Computed values

When a (0 1 0)-oriented Al9Mn2 surface (P21/c, No. 14) (half a plane of Al termination above Al, MnAl, Al, Al, Al, MnAl, Al, 2 Al and Al) is calculated with DFT (r2SCAN), the surface energy σ is 1.35 J m-2. When a (1 1 -1)-oriented CaNb2O21P6 surface (C2/m, No. 12) (half a plane of O termination above Ca, from the bulk band edges) is calculated with hybrid DFT (HSE06), the VBM depth below vacuum is 9.89 eV. When Pd3RhTe8 (C2/m, No. 12) is calculated with r²SCAN+rVV10, the exfoliation energy (E_exf) is 39.9 meV Å⁻², the energy of exfoliation is 187 meV/atom, the density of states D(E_F) of the free-standing layer is 0.20 per eV per atom, the Φ_monolayer is 4.98 eV and the layer thickness d (between outermost atomic centres) is 2.90 Å. When Ga(Sn) in AlCuSe4Sn (I-4, No. 82) is calculated with r²SCAN+rVV10 with HSE06 band edges, the acceptor ionization energy (0/1-) is 0.07 eV and the (0/1-) charge transition level below the CBM is 1.52 eV. When a (0 0 1)-oriented anti-Ruddlesden-Popper I2Na4O surface (I termination above Na, from the bulk band edges) is calculated with DFT (r2SCAN), the CBM depth below vacuum is 1.74 eV. When a (0 1 1)-oriented C8H12Cu2O8P2 surface (P21/c, No. 14) (half a plane of H termination above 3 H, from the bulk band edges) is calculated with r²SCAN+rVV10, the CBM depth below vacuum is 4.70 eV. We ran hybrid DFT (HSE06) on a nearest-neighbor Hf(In)–Mg(In) pair in cubic indium sesquioxide and found that its binding energy (isolated defects minus complex) for E_F = E_v + E_g/2 is 0.48 eV, its binding energy (isolated defects minus complex) for n-type limit, E_F = E_c is 0.48 eV and its binding energy (isolated defects minus complex) for neutral defects is 2.32 eV. When a (0 0 1)-oriented CaF5Ti surface (C2/c, No. 15) (half a plane of CaF termination above F) is calculated with r²SCAN+U, the occupied surface-state level above the bulk VBM is 0.61 eV and the half the trace of the surface stress tensor (tensile positive) is -0.5 N/m.